DFT results

Compound  Symmetry  System  Functional  Remark  Result  experimental value
silver sulfide Ag$_2$S  Pn$\bar{3}$m, no. 224  -  r2SCAN+D3(BJ)  -  hole effective mass (harmonic mean over directions) 0.626 mₑ  Ag2S (β): hole mass 0.23 m_e
Sn2GeSiO8  Cmm2  +1% biaxial strain in the (001) plane  AM05  -  hole effective mass (harmonic mean over directions) 1.599 mₑ; strain energy 1.957 meV per atom; average in-plane stress (σ$_{xx}$ + σ$_{yy}$)/2 (tensile > 0) 2.873 GPa  -
GeSiO$_4$  P2$_1$/c, no. 14  -  r²SCAN  doubtful  hole effective mass (harmonic mean over directions) 1.461 mₑ  -
ZrSi$_5$N$_8$  I$\bar{4}$, no. 82  +1.5% biaxial strain in the (001) plane  r²SCAN  doubtful  hole effective mass (harmonic mean over directions) 2.250 mₑ  -
Mg2Cd4S3Se3  P3m1  at 2 GPa  r²SCAN  -  hole effective mass (harmonic mean over directions) 0.467 mₑ  -
potassium tantalum niobium oxide K$_2$TaNbO$_6$  Fm$\bar{3}$m, no. 225  -  r2SCAN+rVV10  doubtful  hole effective mass (harmonic mean over directions) 1.457 mₑ  -
tin tungsten oxide SnWO$_5$  I4mm, no. 107  -  GGA-PBEsol  doubtful  hole effective mass (harmonic mean over directions) 1.557 mₑ  -
lutetium oxide Lu$_2$O$_3$  R$\bar{3}$c, no. 167  -  GGA-PBEsol  -  hole effective mass (harmonic mean over directions) 1.385 mₑ  -
Al3P2As  P3m1  -  PBE+D3(BJ)  -  hole effective mass (harmonic mean over directions) 0.316 mₑ; Hill-averaged shear modulus G$_H$ 44.67 GPa; Hill Young's modulus E$_H$ 113.7 GPa; C11 151.9 GPa; C12 53.69 GPa  -
strontium aluminum niobium oxide Sr$_2$AlNbO$_6$  P4/mmm, no. 123  -1% biaxial strain in the (100) plane  GGA-PBEsol  doubtful  hole effective mass (harmonic mean over directions) 1.228 mₑ  -
copper rhenium oxide CuReO$_4$  Fd$\bar{3}$m, no. 227  -  LAK  doubtful  hole effective mass (harmonic mean over directions) 3.353 mₑ  -
silver sodium sulfide Ag$_3$NaS$_2$  Ibam, no. 72  -  LDA  -  hole effective mass (harmonic mean over directions) 0.420 mₑ  -